When CHOH* → COH* + H* on Co/Si-terminated CoSi2(110) is calculated with rev-vdW-DF2 (remark: not checked against measurements), the reaction energy with each species adsorbed separately is 0.44 eV.